First-principles data

[r²SCAN with spin-orbit coupling] In3As2P (space group P3m1): energy separation between the valence-band maximum and the split-off band in r2SCAN = 0.278 eV, r²SCAN spin-splitting energy ΔE at the VBM = 0.000 meV, r²SCAN linear spin-splitting constant α_VBM = 0.02 eV Å, Rashba contribution to the spin texture at the valence band edge (r2SCAN) = 0.00 %, CBM spin splitting (r2SCAN) = 0.000 meV